Computed values

| compound | symmetry | case | theory | remark | result |
|---|---|---|---|---|---|
| CrB-type YGe | Cmcm | +0.8% biaxial strain in the (001) plane | DFT (PBEsol) | - | N(E) within ~0.2 eV of E_F 0.485 states/eV per atom; mean carrier speed at the Fermi energy 4.670 10⁵ m/s; strain energy 1.534 meV atom⁻¹; mean in-plane stress σ_∥ (positive = tensile) 1.424 GPa |
| tetragonal V3AgCu | I4mm | - | DFT (PBEsol) | - | N(E) within ~0.2 eV of E_F 0.829 states/eV per atom; Hill shear modulus 61.77 GPa; modulus of elasticity (Hill average) 165.8 GPa; elastic stiffness c11 252.8 GPa; elastic stiffness c12 145.2 GPa; elastic stiffness c13 140.1 GPa |
| cubic Rb2NaCaF6 | Fm-3m | at 6 GPa | hybrid DFT (HSE06) | doubtful: a missing or small moment may come from starting with too little spin, or none | N(E) within ~0.2 eV of E_F 1.241 states/eV per atom |
| In2GaN2As | P3m1 | +1.5% shear strain between [1-100] and [11-20] | TASK | - | N(E) within ~0.2 eV of E_F 0.065 states/eV per atom |
| rhombohedral zinc tin diarsenide (ZnSnAs2) | R3m | - | OFR2 | - | N(E) within ~0.2 eV of E_F 0.050 states/eV per atom |
| cubic WRu3 | Pm-3m | - | TM | - | N(E) within ~0.2 eV of E_F 0.882 states/eV per atom; mean carrier speed at the Fermi energy 4.904 10⁵ m/s |
| orthorhombic ZnCu3O4 | Pmm2 | - | r2SCAN+rVV10 | - | N(E) within ~0.2 eV of E_F 0.229 states/eV per atom; electron spin polarization in an energy window around E_F 12.70 %; largest atomic spin magnetic moment 0.599 μ_B |
| trigonal CaScCu2Ga2 | P-3m1 | - | HISS | - | N(E) within ~0.2 eV of E_F 0.296 states/eV per atom; Hill shear modulus 48.73 GPa; modulus of elasticity (Hill average) 117.8 GPa; elastic stiffness c11 180.3 GPa; elastic stiffness c12 45.14 GPa; elastic stiffness c13 19.69 GPa |
| orthorhombic Ti3VSi4 | Pmmm | - | hybrid DFT (HSE06) | - | N(E) within ~0.2 eV of E_F 0.417 states/eV per atom |
| PtIn4 | Pm-3m | on the lattice of CoIn4 | SCAN | - | N(E) within ~0.2 eV of E_F 0.446 states/eV per atom |
| Co4HfNbSi4 | Cmmm | +2.4% uniaxial strain along [100] | WC | - | N(E) within ~0.2 eV of E_F 0.533 states/eV per atom |
| hcp Fe | P63/mmc | +2.25% shear strain between [0001] and [1-100] | vdW-DF-cx | - | N(E) within ~0.2 eV of E_F 1.224 states/eV per atom; mean carrier speed at the Fermi energy 3.686 10⁵ m/s; strain energy 2.812 meV atom⁻¹; shear component of the stress tensor 4.036 GPa |
| V4C | I41/amd | - | HSE03+SOC | - | N(E) within ~0.2 eV of E_F 0.378 states/eV per atom |
| monoclinic HfMo2Se5Te | Cm | - | rVV10 | - | N(E) within ~0.2 eV of E_F 0.310 states/eV per atom; Hill shear modulus 19.05 GPa; modulus of elasticity (Hill average) 49.16 GPa; Poisson's ratio (Hill) 0.290 |
| monoclinic LuSc2S4 | C2/m | - | hybrid DFT (HSE06) | - | N(E) within ~0.2 eV of E_F 0.242 states/eV per atom |
| HfCrAg | P4/nmm | on the lattice of HfNbAg | HSE03 | - | N(E) within ~0.2 eV of E_F 0.711 states/eV per atom |